First-principles data

With dielectric-dependent range-separated hybrid r²SCAN, we obtain for phosphorus atom replacing tin in a free-standing 1T-SnS₂ monolayer (remark: the defect holds the carrier little better than the perfect sheet does; such values missed their lab check) an E(2+/+) - E_VBM of 0.15 eV, an E_CBM - E(2+/+) of 3.44 eV and a (+2/+1) transition level referenced to vacuum of -7.88 eV.
Calculations on trimethylgallium adsorbed on a full inhibitor layer of (dimethylamino)trimethylsilane (bound by SiMe3(NMe2) + H* → SiC3H9* + C2H7N; 2.7 per nm²) on amorphous Al2O3 with 7.2 OH per nm² (1.11 nm² cell) with transition-state theory on ωB97M-V//r²SCAN+rVV10 (remark: not checked against measurements; one patch of a glass that a learned potential made; the slab has a lower form; with estimated vibrations) yield an Arrhenius desorption activation energy of the intact molecule at 250 °C of 0.53 eV, a log10[k_des,mol (s⁻¹)] at 150 °C of 9.8, a log10[k_des,mol (s⁻¹)] at 250 °C of 11.0 and a log10[k_des,mol (s⁻¹)] at 350 °C of 11.8.
Calculations on the gas-phase dissociation HfCp → Hf + Cp with CCSD(T)//ωB97X-D3(BJ) (remark: not checked against measurements; spin-contaminated; an atom's spin-orbit lowering may be too small) yield a dissociation energy at 0 K of 4.37 eV.
With HSE06 on r²SCAN geometries, we obtain for an H atom (of a hydroxyl; nearest O at 0.969 and 2.49 Å; its O has Ga at 1.87 Å (which has 4 O), Zn at 2.01 Å (4 O)) at interstitial H (charge -1; as a hydroxyl; nearest metals Ga at 2.4 Å, Zn at 2.5 Å, Zn at 2.9 Å, Zn at 2.9 Å and Ga at 3.1 Å) in amorphous InGaZnO₄ generated with a cooling rate of 3 K/ps (remark: such values missed their lab check, which had only other elements; a learned potential made the glass; metals trap two of the electrons, and in HSE06 such forms are almost never as stable as charge +1) a ²H quadrupolar coupling constant (C_Q) of 0.292 MHz and an asymmetry parameter of the nuclear quadrupole interaction of 0.05.
With rev-vdW-DF2//r²SCAN+rVV10, we obtain for the reaction H* + H* → H2(g) (recombinative desorption) at the two atoms of one dimer (Si-H and Si-H) on otherwise clean Si(001)-2×1, with one Sb atom just under the site (2.36 nm² cell) (remark: r2SCAN+rVV10 missed its lab check on barriers; a lower path may exist) a barrier height of 2.44 eV and a reverse barrier from the adsorbed products of 0.66 eV.
Calculations on a surface O atom (bonded to 2 Si; 3.8 Å below the adsorbate-free surface's top heavy atom) beside reacted XeF2 (split into Xe (with no bond to the surface), CH3F (with CH3 from the slab, with no bond to the surface) and F (on Si)) on amorphous SiO2 with 4.1 Si-CH3 per nm² (coverage 0.69 per nm²) with r²SCAN+rVV10 (remark: one small patch, and a learned potential made the glass; other products may be lower) yield a shortest O–Si bond of 1.63 Å and an O-Si bond length (max) of 1.65 Å.
Calculations on the aqueous reaction CH3COOH + Si(CH3)3(OSiH3) → Si(CH3)3(OC(O)(CH3)) + SiH3(OH) (undissociated molecules at 1 mol/L in pure water, no explicit solvent) with DLPNO-CCSD(T)/CBS//B3LYP-D4 plus ωB97M-V/SMD solvation (remark: checked against only a few measurements) yield a reaction free energy at 25 °C of 19.9 kJ mol⁻¹.
Calculations on the reaction [C4H7O2]* + MoO2Cl2 → Cl* + [C4H7O2]MoO2Cl at a full inhibitor layer of butanoic acid (bound by nPrCOOH + NH2* → C4H7O2* + NH3; 4.3 per nm²), less one molecule per cell, on a-Si₃N₄ surface bearing 4.3 NH₂ groups and 4.3 NH groups per nm² (1.16 nm² cell, gas at 10 Pa) with transition-state theory on HSE06-D3(BJ)//r²SCAN+rVV10 (remark: not checked against measurements; an unconfirmed saddle; its edge-sharing tetrahedra may be unusually reactive; one patch of a glass that a learned potential made; the slab has a lower form; with estimated vibrations) yield a log10(net TOF / s⁻¹) at 250 °C, without competing reactions of -7.9, a log10(net TOF / s⁻¹) at 400 °C, without competing reactions of -6.3 and a log10(net TOF / s⁻¹) at 550 °C, without competing reactions of -5.3.
With rev-vdW-DF2, we obtain for atomic H adsorbed on Mo(110) precovered with 1.7 (Cp) per nm² (1.75 nm² cell) a shortest H–Mo bond length between adsorbate and surface of 1.93 Å.
Calculations on the reaction [C4H11O3Si]H* + HfCl4 → [C4H11O3Si]HfCl3* + HCl at a full inhibitor layer of butyltrihydroxysilane (bound by Si(nBu)(OH)3 → SiC4H11O3* + ½ H2; 5.4 per nm²) on clean W(110) (1.48 nm² cell) with optB88-vdW//r²SCAN+rVV10 (remark: not checked against measurements; a product has no bond to the surface, and might desorb; the separated products may be too high) yield a ΔEr for non-interacting reactants going to non-interacting products of 0.83 eV.
Calculations on a free-standing (110) film of 5 cation layers cut from zinc blende (F-43m) GaN (indexed on a 4.5 × 4.5 × 4.5 Å cell, bare) with r²SCAN+rVV10 (remark: not checked against measurements) yield an average Bader charge per cation in cation layer 1 from each surface, both sides averaged of 1.52 e, an average Bader charge per cation in cation layer 2 from each surface, both sides averaged of 1.60 e and an average Bader charge per cation in cation layer 3 from each surface, both sides averaged of 1.59 e.
Calculations on Ni at a substitutional site in Ge (net spin 2 μB at charge 0 and 1 μB at charge -1) with DD-r²SCAN (remark: the spin is unsure; the carrier changes its orbital on the way; other motions may carry the capture; from an extrapolated curve; such barriers missed their lab check, and real ones can be far lower) yield a Marcus activation energy for electron capture by the defect in charge state 0 of 0.42 eV.
With DD-PBE0 on HSE06 geometries, we obtain for B on the Si site in hafnon (HfSiO₄) (charge 0, spin 1/2, about Cs symmetry, nucleus: O with 1 B at 1.63 Å and 2 Hf at 2.30 to 2.37 Å, with the most spin) an isotropic ¹⁷O hyperfine constant A_iso of -55.4 MHz, an anisotropic ¹⁷O hyperfine coupling constant b (A∥ = a + 2b) of -130 MHz, a nuclear quadrupole coupling constant of ¹⁷O of -13.8 MHz and an atomic spin population (Voronoi partitioning) of 0.873 electrons.
With HSE06 on r²SCAN geometries, we obtain for a Ga atom (bonded to 4 O; 3.21 Å from the defect) at interstitial H (charge +1; as a hydroxyl; nearest metals Ga at 2.4 Å, Zn at 2.6 Å, Zn at 2.7 Å, Zn at 2.8 Å and Ga at 3.2 Å) in amorphous In-Ga-Zn oxide (In:Ga:Zn = 1:3:6) (remark: such values missed their lab check; a learned potential made the glass) a C_Q(⁷¹Ga) of 10.5 MHz.
With PBEsol, we obtain for Mn at the Σ5 (210)[001] symmetric tilt grain boundary in fcc Cu (one solute atom per 0.86 nm²) (remark: the same calculation in r2SCAN missed its lab check) an E_seg at the most favorable segregation site, relative to a substitutional site in bulk Cu (negative if bound) of -0.17 eV.
With HSE06 (partly with r²SCAN force constants) + T-matrix and Boltzmann transport, we obtain for N on the As site in InAs (neutral, 1e20 defects/cm³) (remark: the same calculation in r2SCAN missed its lab check) a lattice thermal conductivity reduction at 300 K of 23 % and an excess thermal resistivity at 300 K of 11 m K/kW.